Computed values

| Formula | Symmetry | Functional | Result |
|---|---|---|---|
| triclinic C20H20MnN2O8 | P-1 | r2SCAN+rVV10 | elastic tensor component C24 -0.4 GPa; elastic tensor component C25 0.0 GPa; elastic tensor component C26 -1.3 GPa; elastic tensor component C34 24.4 GPa; elastic tensor component C35 -8.9 GPa; elastic tensor component C36 -4.6 GPa |
| orthorhombic FeO6Ru3 | Cmmm | r2SCAN+U | elastic tensor component C44 51.1 GPa; elastic tensor component C55 59.5 GPa; elastic tensor component C66 115 GPa |
| monoclinic BaBi2Ga2O7 | C2 | r2SCAN | elastic tensor component C46 0.2 GPa |
| triclinic InO6V2 | P-1 | r2SCAN+U | elastic tensor component C24 -12.8 GPa; elastic tensor component C25 5.8 GPa; elastic tensor component C26 12.9 GPa; elastic tensor component C34 -18.8 GPa; elastic tensor component C35 -17.3 GPa; elastic tensor component C36 33.8 GPa |
| monoclinic B2F8Ni | C2/c | r2SCAN+U+rVV10 | elastic tensor component C11 48.0 GPa; elastic tensor component C12 13.6 GPa; elastic tensor component C13 13.2 GPa; elastic tensor component C22 14.2 GPa; elastic tensor component C23 4.2 GPa; elastic tensor component C33 32.9 GPa |
| monoclinic C6H6BFO2 | P2_1/c | r2SCAN+rVV10 | elastic tensor component C46 1.9 GPa |
| Nb13In2 | P-1 | r2SCAN | elastic tensor component C45 -1.2 GPa; elastic tensor component C46 -3.2 GPa; elastic tensor component C56 -4.7 GPa |
| La3Pt4Al2 | C2/m | r2SCAN | elastic tensor component C11 98.3 GPa; elastic tensor component C12 96.4 GPa; elastic tensor component C13 80.0 GPa; elastic tensor component C22 141 GPa; elastic tensor component C23 89.1 GPa; elastic tensor component C33 116 GPa |